DFT results

crystal; symmetry; theory; basal-plane hole effective mass [m₀]; hole effective mass along the c axis [m₀]
K2CaThF8; I-4m2; r²SCAN; 8.5; 3.4